Calculated properties

CH3-terminated amorphous SiO2 (4.1 Si-CH3 nm⁻²), surface C atom (bonded to 3 H and Si; 0.7 Å below the surface's top heavy atom; one of 6 alike) / r²SCAN ΔSCF on r²SCAN+rVV10 geometries (remark: its lab check passed, but had no case like this; one small patch, and a learned potential made the glass) / C 1s core ionization energy (vacuum-level reference, calibrated using one measured peak): 289.31 eV